When the Zn2AgPd8 (001) surface in Immm (11.9 Å thick film) is calculated with optB88-vdW, the near-Fermi-level density of states (DOS, window half-width ≈ 0.2 eV) is 0.993 states/eV per atom.